Computed values

NaMgF3 (Pnma), holes by HSE06+SOC (remark: The holes are so heavy that they may hop rather than move in bands, which the calculation assumes) → Seebeck coefficient at 900 K (doping 1e+18 per cm³) 976 μV/K, Seebeck coefficient at 900 K (doping 1e+19 per cm³) 778 μV/K, Seebeck coefficient at 900 K (doping 1e+20 per cm³) 580 μV/K, Seebeck coefficient at 900 K (doping 1e+21 per cm³) 382 μV/K
BaSb3 (#12), p-type carriers by HSE06+SOC → Seebeck coefficient at 900 K (doping 1e+18 per cm³) -5 μV/K, Seebeck coefficient at 900 K (doping 1e+19 per cm³) -4 μV/K, Seebeck coefficient at 900 K (doping 1e+20 per cm³) 3 μV/K, Seebeck coefficient at 900 K (doping 1e+21 per cm³) 18 μV/K
V2Bi4O11 (#2), electrons in the conduction band by r2SCAN+SOC → Seebeck coefficient at 900 K (doping 1e+18 per cm³) -718 μV/K, Seebeck coefficient at 900 K (doping 1e+19 per cm³) -520 μV/K, Seebeck coefficient at 900 K (doping 1e+20 per cm³) -322 μV/K, Seebeck coefficient at 900 K (doping 1e+21 per cm³) -128 μV/K
WTeO6 (#148), electrons in the conduction band by r2SCAN+SOC → Seebeck coefficient at 900 K (doping 1e+18 per cm³) -677 μV/K, Seebeck coefficient at 900 K (doping 1e+19 per cm³) -479 μV/K, Seebeck coefficient at 900 K (doping 1e+20 per cm³) -284 μV/K, Seebeck coefficient at 900 K (doping 1e+21 per cm³) -115 μV/K